Computed values

MoReS4, two-dimensional (2D) nanosheet, biaxially strained in plane by -0.8%
functional: WC
density of states within about 0.2 eV of the Fermi energy: 0.518 states/eV per atom

ZrTiSi2 [Pmc21], uniaxial [001] strain of +2%
functional: r2SCAN
density of states within about 0.2 eV of the Fermi energy: 0.288 states/eV per atom
E_strain: 3.485 meV atom⁻¹
uniaxial normal stress (compression negative): 3.419 GPa

cubic Laves phase HfZn2
functional: PBE
density of states within about 0.2 eV of the Fermi energy: 1.179 states/eV per atom
modulus of rigidity (Hill average): 56.91 GPa
Young's modulus (Voigt–Reuss–Hill average): 145.8 GPa
elastic constant C11: 185.9 GPa
elastic constant C12: 73.68 GPa
elastic constant C44: 57.45 GPa

CoVO4 [Cmmm], biaxially strained by +1% in the (100) plane
functional: PBE
density of states within about 0.2 eV of the Fermi energy: 0.537 states/eV per atom
E_strain: 2.904 meV atom⁻¹
average in-plane stress (tensile positive): 5.300 GPa

BaAl4 [I4/mmm]
functional: WC
density of states within about 0.2 eV of the Fermi energy: 0.286 states/eV per atom

NiRu [Pmm2]
functional: PBE
density of states within about 0.2 eV of the Fermi energy: 1.245 states/eV per atom

LaPbGe [P-6m2]
functional: PBE
density of states within about 0.2 eV of the Fermi energy: 0.618 states/eV per atom
Fermi-surface average of vF: 5.267 10⁵ m/s

Ni3S2 [R32]
functional: WC
density of states within about 0.2 eV of the Fermi energy: 0.382 states/eV per atom

PbCaFeBiO6 [F-43m]
functional: PBEsol
remark: doubtful
density of states within about 0.2 eV of the Fermi energy: 0.278 states/eV per atom
electron spin polarization in an energy window around EF: -81.45 %

InFeNP [Pmm2], biaxially strained by -3% in the (001) plane
functional: PBEsol
remark: doubtful
density of states within about 0.2 eV of the Fermi energy: 0.540 states/eV per atom
E_strain: 21.18 meV atom⁻¹

Ta2Nb2CN3 [I4/mmm], -1.5% biaxial strain in the (001) plane
functional: r2SCAN
density of states within about 0.2 eV of the Fermi energy: 0.432 states/eV per atom
E_strain: 13.08 meV atom⁻¹
average in-plane stress (tensile positive): -13.34 GPa

NiCuAl [F-43m]
functional: PBE
density of states within about 0.2 eV of the Fermi energy: 0.503 states/eV per atom
Fermi-surface average of vF: 6.932 10⁵ m/s
modulus of rigidity (Hill average): 11.89 GPa
Young's modulus (Voigt–Reuss–Hill average): 34.45 GPa
elastic constant C11: 131.7 GPa
elastic constant C12: 103.3 GPa

HfNiSi2 [Pmn21], biaxially strained by +0.5% in the (001) plane
functional: WC
density of states within about 0.2 eV of the Fermi energy: 0.296 states/eV per atom
E_strain: 0.700 meV atom⁻¹
average in-plane stress (tensile positive): 1.566 GPa

Na3In [I4/mmm]
functional: r2SCAN
density of states within about 0.2 eV of the Fermi energy: 0.516 states/eV per atom
Fermi-surface average of vF: 6.040 10⁵ m/s

HfZrCN [R3m], biaxially strained by -0.8% in the (0001) plane
functional: PBEsol
density of states within about 0.2 eV of the Fermi energy: 0.240 states/eV per atom
Fermi-surface average of vF: 8.566 10⁵ m/s
E_strain: 2.693 meV atom⁻¹
average in-plane stress (tensile positive): -4.454 GPa

AgIn [P4/mmm], +3% biaxial strain in the (110) plane, other dimensions held
functional: PBEsol+D3(BJ)
density of states within about 0.2 eV of the Fermi energy: 0.347 states/eV per atom
Fermi-surface average of vF: 12.23 10⁵ m/s